Q: What does LDA give for wurtzite H₄NF (+1% isotropic strain within the (0001) plane)?
A: The mean electron effective mass is 0.62 m_e.

Task: estimate the PBEsol result for GaAlO₃ (space group Pnma).
Answer: mean electron effective mass 0.28 m_e